r²SCAN predicts that the cubic stacking inclusion, four layers thick, on (0001) in hexagonal zinc sulphide (ZnS) in #186 (two-interface total) has an expansion normal to the fault of -0.035 Å and a step in an electron's potential energy across the fault (going towards the cation face) of -0.043 eV.

r²SCAN gives the basal I2 SF, (0001) plane, in a random A3-type Ru$_{0.917}$Mo$_{0.083}$ alloy (no segregation) (remark: rough) an expansion normal to the fault of 0.08 Å.